Calculations on a (10-11) GB in Ru with r²SCAN (VASP, on a learned potential's structure, cutoff ev: 450, mesh ang: 45, semicore: True) yield a GB energy of 0.581 J m-2.
Calculations on the molybdenum sigma-11 (332) grain boundary with r²SCAN (VASP, on a learned potential's structure, cutoff ev: 450, mesh ang: 45, semicore: True) yield a GB energy of 1.951 J m-2.
With r²SCAN (VASP, on a learned potential's structure, cutoff ev: 450, mesh ang: 45), we obtain for a Σ19(331) GB in Cu a GB energy of 0.915 J m-2.